DFT results

crystal; symmetry; case; expt.; theory; remark; result
zinc blende ZnS; F-43m, no. 216; -; "electronic permittivity = 5.13 (cubic), refractive index = 2.3 (zincblende); ZnS (wurtzite, P63mc): size of the birefringence = 0.02"; BLYP+D3(BJ); -; "mean clamped-ion dielectric constant 5.878; static refractive index n(0) averaged over directions 2.425; birefringence (ne − no) 0.000"
Hf2N2S; P63/mmc; -; -; r2SCAN+rVV10; -; calculated E_gap 1.19 eV
Ag5Sr; F-43m, no. 216; under an applied pressure of 1 GPa; -; HISS; without LO-TO splitting; highest optical phonon frequency at Γ 210 cm⁻¹
CuRb3I2; Immm, no. 71; (001) biaxial strain, ε = +1%; -; DFT-r2SCAN; without LO-TO splitting; highest optical phonon frequency at Γ 79 cm⁻¹
Ga3AuPd2Mg3; P-62m, no. 189; -; -; DFT-PBEsol; -; electron-phonon resistivity at 300 K 14.3 uOhm cm
AlInY2S6; R3, no. 146; -; -; DFT-HSE06; -; electron effective mass m* 0.67 m_0
Hf2ScN2; Immm, no. 71; cell parameters taken from ScTi2N2; -; DFT-r2SCAN; -; "average nearest-neighbor distance ⟨dNN⟩ 2.095 angstrom; average Hf-site bond length (4 nearest neighbors) 2.133 angstrom"
alpha-AlF3; R-3c, no. 167; -; band gap = 11.0 eV (approximate value); DFT (LDA); -; calculated E_gap 8.23 eV
L12 Mn3Ge; -; (001) biaxial strain, ε = -2%; -; DFT-r2SCAN; -; volume 13.2 Å³ per atom
CdCu2GeSeTe3; Cm, no. 8; -; -; DFT-PBEsol; -; lowest optical phonon frequency at Γ (imaginary shown as negative) 41.67 cm⁻¹
Sn2NbSr3O9; P-3m1, no. 164; -; -; PBEsol+DMFT; -; "long-time d-shell moment in the paramagnet (maximum over sites) 0.864 μ_B; maximum short-time (τ = 0) d-shell moment 1.480 μ_B"
Na2HOBr; P21/m, no. 11; -; -; SevenNet-l3i5 (machine-learned potential); -; "G_Hill 9.26 GPa; Hill-averaged Young's modulus 24.69 GPa; highest zone-center phonon frequency of the computed cell 3695 cm⁻¹; ν (Hill average) 0.333; longitudinal sound velocity vl (polycrystalline) 3.692 km/s; transverse elastic wave velocity in the polycrystal 1.848 km/s"